Simulation summary

[GGA-PBEsol] rock-salt calcium oxide, germanium-for-oxygen substitution, 3.7% Ge substitution: total spin magnetic moment of the cell = 2 Bohr magnetons, largest local spin magnetic moment μ_spin = 0.793 Bohr magnetons
[r2SCAN meta-GGA] H4K4S3Se (space group P1): effective mass of electrons = 0.50 m0
[PET-OMat-S (machine-learned potential)] Al2InMnS8Zn2 (space group C2/m): E_form = -0.8 eV atom⁻¹
[GGA-PBEsol] ScZrSe (space group P4/nmm), (110) surface, 10.7 Å film: surface formation energy = 1.1 J/m²
[GGA-PBEsol] H3Lu3Se2Te (space group R32): static dielectric constant ε0 = 16
[GGA-PBEsol] Fe2Co2Ni (space group I4mm), (100) surface, 6.1 Å film: surface formation energy = 2.8 J/m²
[HSE06 hybrid DFT] In2NNi6 (space group Fm-3m), (111)-oriented surface, 17.3 Å thick (remark: doubtful: it includes the strain energy of another functional's geometry): surface formation energy = 1.4 J/m²
[GGA-PBEsol] InAlAsSb (space group P3m1): cell volume per atom = 29 Å^3/atom
[rev-vdW-DF2] In5S2SeTe2 (space group R-3m), (11-20)-oriented surface, 4.1 Å thick: calculated band gap = 0.0 eV
[BEEF-vdW] AlLaPtSi2 (space group I4mm), (100)-oriented surface, 6.5 Å thick: N(E) within ~0.2 eV of EF = 0.477 states/eV per atom
[HISS+SOC] Cd2Hg2MgS5 (space group I-4m2), (100)-oriented surface, 4.1 Å thick: electron affinity (EA) = 3.6 eV
[r2SCAN meta-GGA] Fe5Co3Pd2 (space group P4/mmm), (101) surface, 10.8 Å film (remark: doubtful: the result may have an error that comes from the set-up or the analysis): largest local spin magnetic moment μ_spin = 3.364 Bohr magnetons
[r2SCAN meta-GGA] As3Ga5Te3 (space group Pmm2), cadmium-for-gallium substitution (next to 3 As and 1 Te), 1-in-15 replacement: N(E) within ~0.4 eV of EF = 0.115 states/eV per atom
[N12] CaMo6Se8 (space group R-3), I substituting for Se (next to 1 Ca and 3 Mo), 1 in 16: N(E) within ~0.4 eV of EF = 0.398 states/eV per atom
[PET-OMat-S (machine-learned potential)] Cu2GaZr (space group P63/mmc): stiffness matrix element C44 = 59.18 GPa, Poisson's ratio (Voigt–Reuss–Hill average) = 0.310, polycrystalline P-wave velocity = 4.988 km s⁻¹, transverse wave speed cT in a polycrystalline solid = 2.618 km s⁻¹, Debye temperature (elastic) = 350.0 K
[MACE-MPA-0 (machine-learned potential)] Au8Ga2Sb (space group C2/m): cell volume per atom = 19 Å^3/atom